Relaxed structures from a DFT study of these cases:
- bulk wurtzite Al0.67Sc0.33N; ordered alloy with zigzag chains of the rarer cation, stress-free
- bulk fcc Pt; stress-free
- a shorted capacitor of wurtzite Al0.67Sc0.33N (0001) between Pt(111) electrodes; 8 cation planes thick, ordered alloy with zigzag chains of the rarer cation, fcc Pt strained to fit the film, abrupt single-domain model

They can include metastable forms, forms that only their symmetry keeps from distorting, and reference structures, such as a clean host or a free molecule. Many lattices were held, and may come from another functional. Learned potentials proposed many of the starting structures, and made any amorphous part.

A periodic stack of film and electrode (32 Al, 1 H, 48 N, 40 Pt and 16 Sc atoms), relaxed in r2SCAN+rVV10 with its third lattice vector free:
137
Lattice="5.6364 0 0 0 9.8101 0 1.678 -0.7367 31.5444" pbc="T T T"
N 3.002 1.85 1.862
N 0.181 3.161 1.864
N 0.182 6.709 1.862
N 3.003 8.02 1.864
N 2.76 4.935 2.018
N 5.579 0.031 2.125
Sc 2.074 0.03 2.201
Sc 4.835 4.936 2.333
Al 4.765 1.743 2.426
Al 1.954 3.276 2.444
Al 1.954 6.594 2.444
Al 4.766 8.127 2.426
N 4.691 1.827 4.323
N 1.868 3.159 4.336
N 1.868 6.713 4.337
N 4.691 8.046 4.323
N 2.144 0.031 4.478
Sc 5.711 0.032 4.494
N 4.922 4.937 4.532
Sc 2.835 4.936 4.824
Al 2.913 1.715 4.889
Al 5.728 3.26 4.921
Al 5.728 6.614 4.923
Al 2.913 8.158 4.89
H 4.538 0.033 6.33
N 2.956 1.785 6.801
N 5.788 3.15 6.814
N 5.788 6.725 6.814
N 2.956 8.088 6.801
N 5.405 0.032 6.885
N 2.739 4.937 6.998
Sc 1.928 0.032 7.257
Sc 4.828 4.937 7.321
Al 1.927 3.259 7.416
Al 1.927 6.615 7.416
Al 4.709 1.791 7.457
Al 4.709 8.083 7.458
N 4.66 1.803 9.309
N 1.843 3.152 9.29
N 1.843 6.721 9.291
N 4.66 8.072 9.309
N 2.032 0.032 9.406
N 4.899 4.937 9.475
Sc 2.807 4.937 9.83
Sc 5.61 0.032 9.914
Al 2.863 1.701 9.907
Al 5.705 3.259 9.922
Al 5.704 6.615 9.921
Al 2.862 8.173 9.907
N 2.948 1.803 11.782
N 5.771 3.146 11.79
N 5.77 6.727 11.79
N 2.949 8.072 11.782
N 5.536 0.032 12.011
N 2.714 4.937 11.969
Sc 4.811 4.937 12.328
Sc 1.996 0.032 12.378
Al 4.722 1.721 12.434
Al 1.911 3.253 12.42
Al 1.911 6.622 12.418
Al 4.722 8.153 12.435
N 4.647 1.82 14.303
N 1.834 3.152 14.296
N 1.833 6.725 14.293
N 4.647 8.055 14.305
N 4.893 4.936 14.438
N 2.074 0.032 14.47
Sc 5.619 0.034 14.842
Sc 2.81 4.94 14.83
Al 2.869 1.708 14.935
Al 5.689 3.269 14.923
Al 5.689 6.603 14.923
Al 2.868 8.166 14.935
N 2.933 1.8 16.809
N 5.753 3.172 16.801
N 5.752 6.699 16.8
N 2.934 8.071 16.809
N 2.7 4.941 16.941
N 5.515 0.035 16.951
Al 4.72 1.707 17.446
Al 1.906 3.272 17.427
Al 1.9 6.605 17.445
Al 4.726 8.169 17.428
Sc 1.969 0.028 17.481
Sc 4.785 4.933 17.484
Pt 1.709 2.602 19.838
Pt 4.515 2.573 19.819
Pt 1.697 7.476 19.819
Pt 4.527 7.505 19.838
Pt 3.129 0.137 19.914
Pt 5.932 0.146 19.86
Pt 3.114 5.049 19.865
Pt 5.949 5.042 19.913
Pt 5.931 1.758 22.144
Pt 4.517 4.216 22.147
Pt 3.112 6.663 22.146
Pt 1.697 9.121 22.145
Pt 3.119 1.769 22.166
Pt 1.713 4.205 22.169
Pt 5.935 6.674 22.164
Pt 4.53 9.108 22.167
Pt 4.541 0.938 24.387
Pt 1.719 0.965 24.41
Pt 3.136 3.395 24.389
Pt 5.946 3.404 24.371
Pt 1.716 5.844 24.388
Pt 4.53 5.877 24.412
Pt 3.129 8.31 24.373
Pt 5.955 8.3 24.389
Pt 5.909 0.113 26.585
Pt 3.169 0.179 26.616
Pt 4.595 2.535 26.584
Pt 3.078 5.011 26.586
Pt 5.975 5.089 26.61
Pt 1.779 7.439 26.587
Pt 1.73 2.598 26.663
Pt 4.551 7.512 26.672
Pt 4.537 4.199 28.624
Pt 1.726 9.104 28.628
Pt 6.046 1.611 28.936
Pt 3.233 1.87 28.938
Pt 3.226 6.52 28.931
Pt 6.051 6.779 28.944
Pt 1.554 4.169 29.02
Pt 4.378 9.068 29.049
N 6.336 1.137 30.967
N 3.513 2.356 30.953
N 3.513 6.036 30.951
N 6.337 7.256 30.969
Sc 1.706 -0.708 31.246
N 6.674 4.196 31.169
N 3.85 -0.709 31.278
Sc 4.533 4.196 31.271
Al 4.59 0.98 31.515
Al 1.771 2.531 31.521
Al 1.773 5.861 31.518
Al 4.589 7.411 31.519
